Y2SnTe3 (P-4m2, tetragonal) | HSEsol | calculated energy band gap 0.00 eV
CsTlPb2F6 (Pmc2_1, orthorhombic) | r2SCAN+rVV10 | shear modulus G 7 GPa | elastic modulus (E) 20 GPa